Calculated properties

Q: What does PBEsol+DMFT give for the (001) MnPd₄ surface [I4/m] (d_slab = 3.9 Å) (remark: not the ground state)?
A: The largest persistent d-electron local moment in the paramagnet is 4.259 μ_B and the largest instantaneous d-shell magnetic moment is 4.317 μ_B.

Task: estimate the PBEsol+DMFT result for Mn4Co3CuZn8 [Fmmm].
Answer: largest persistent d-electron local moment in the paramagnet 3.117 μ_B and largest instantaneous d-shell magnetic moment 3.324 μ_B

Q: What does PBEsol+DMFT give for neutral interstitial lithium in Mg₂CoWO₆ [R3] (40-atom host supercell)?
A: The largest persistent d-electron local moment in the paramagnet is 2.852 μ_B and the largest instantaneous d-shell magnetic moment is 2.882 μ_B.

Task: estimate the PBEsol+DMFT result for K₂NaMnCl₆ [I4/m].
Answer: largest persistent d-electron local moment in the paramagnet 4.052 μ_B and largest instantaneous d-shell magnetic moment 4.138 μ_B